{"compound": "β-GaSe", "space_group": "P63/mmc", "system": "Ge substituting for Ga, 1 in 16", "method": "DFT-LDA", "remark": "doubtful: it includes the strain energy of another functional's geometry", "ΔE_sub [eV]": 1.56}
{"compound": "Ta2VN3", "space_group": "P-62m", "method": "DFT (PBE)", "average DOS within approximately ±0.2 eV of the Fermi level [states/eV per atom]": 0.200}
{"compound": "TaWS3Se", "space_group": "P3m1", "system": "Se_{Ta}^{×}, cell size N_atoms = 24", "method": "PBE+D3(BJ)", "avg. 1NN radial relaxation around the defect (+ outward, − inward) [Å]": 0.104, "largest displacement of a host atom [Å]": 0.126}
{"compound": "NbTaSe5", "space_group": "P2/m", "method": "DFT (PBEsol)", "mean Ta–neighbor distance (5 nearest neighbors) [Å]": 2.477}
{"compound": "TiHfO4 (010) surface", "space_group": "P21/c", "system": "film thickness 9.5 Å", "method": "DFT-LDA", "ionization potential [eV]": 7.89}
{"compound": "Pb3SeTe2", "space_group": "P-3m1", "system": "(10-10) surface, 3.9 Å film", "method": "DFT (PBEsol)", "ionization potential [eV]": 4.08}
{"compound": "VMoC", "space_group": "I-4m2", "system": "(100) surface, 6.2 Å film", "method": "DFT (PBEsol)", "average DOS within approximately ±0.2 eV of the Fermi level [states/eV per atom]": 0.902}
{"compound": "Al4PAs2Sb", "space_group": "P-42m", "system": "Se substituting for P, 1 in 8", "method": "r²SCAN+D4", "calculated widest gap in the density of states around EF [eV]": 0.966, "calculated gap between the highest occupied and lowest unoccupied levels [eV]": 0.000}